RuIr₄ (R3̄m)
functional: PET-OMAD-S (machine-learned potential)
shear modulus (Hill average): 255.8 GPa
Young's modulus (Hill average): 624.7 GPa
elastic constant C11: 736.2 GPa
elastic constant C12: 204.2 GPa
elastic constant C13: 183.9 GPa
elastic constant C33: 745.5 GPa

Ti₂Ni₃ (Cmcm), (001) face, 4.3 Å film
functional: r2SCAN+rVV10
work function: 4.32 eV

Nb5MoC3N3 (P3m1), neutral N vacancy (site 1 of 3), 48-atom cell
functional: GAM
density of states within about 0.4 eV of the Fermi level: 0.399 states/eV per atom

α-manganese(III) oxide (Ia3̄), neutral vacancy on the Mn sublattice (site 1 of 2), 40-atom cell
functional: PBEsol+DMFT
largest lasting moment of a d shell in the paramagnet: 3.914 μB
largest instantaneous moment of a d shell: 3.996 μB

PtIn₆ (P4/mmm), neutral vacancy on the Pt sublattice, 28-atom cell
functional: WC
density of states within about 0.4 eV of the Fermi level: 0.474 states/eV per atom

WTi2SiC4 (P3m1), Ta substituting for W, 1 in 4
functional: r2SCAN+rVV10
density of states within about 0.4 eV of the Fermi level: 0.245 states/eV per atom

FePd₃Pt (Cm)
functional: EAM (force field)
volume: 14.0 Å³ per atom

Nb₃ZnMgIn (I4/mmm)
functional: PET-OMat-S (machine-learned potential)
bulk modulus: 123 GPa

TiNb₂C (P6₃/mmc), (101̄0) face, 10.6 Å film
functional: r2SCAN+SOC
density of states within about 0.2 eV of the Fermi level: 1.058 states/eV per atom

VMn₂As (Fm3̄m), (110) face, 12.0 Å film
functional: PET-OMat-S (machine-learned potential)
surface energy: 1.73 J/m²

MgCdSSe (Cm), (010) face, 8.3 Å film
functional: r2SCAN+D4
surface energy: 0.53 J/m²

Zr2Sn3S3Se7 (Cm), sheet, 2 layers
functional: rVV10
remark: doubtful
work function: 6.11 eV

Ir₃Ni₄ (I4/mmm), Pt on the Ir site (next to 8 Ir and 4 Ni), 1 in 15
functional: r2SCAN
density of states within about 0.4 eV of the Fermi level: 1.433 states/eV per atom

MgV2Rh3 (P4/mmm)
functional: r2SCAN
formation energy: -0.44 eV per atom

LiAlS₂ (lithium aluminum disulfide) (I4̄2d)
functional: r2SCAN
bulk modulus: 49 GPa

LiSrBi (P4/nmm), (100) face, 4.8 Å film
functional: PBEsol
ionization energy: 3.04 eV